Calculated properties

We ran r2SCAN+rVV10 on the reaction O-H* + HfCpCl3 → O-Hf(C5H5)Cl2* + HCl (HfCpCl3 = trichloro(cyclopentadienyl)hafnium) at a full inhibitor layer of bis(dimethylamino)dimethylsilane (bound by SiMe2(NMe2)2 + H* → SiC4H12N* + C2H7N; 2.1 per nm²), less one molecule per cell, on amorphous SiO2 film surface with an areal OH density of 4.1/nm² (1.45 nm² periodic slab model) (remark: not checked against measurements; one patch of a glass that a learned potential made; the reference layer relaxed to a lower form; the slab has a lower form) and found that its transition-state energy relative to the separated reactants is -0.01 eV, its barrier height measured from the adsorbed state is 0.70 eV, its ΔETS = ETS(with inhibitor) − ETS(without inhibitor), best site on each surface is 0.40 eV, its energy of the adsorbed products relative to the separated reactants is -0.36 eV and its reaction energy between isolated reactants and isolated products is -0.05 eV.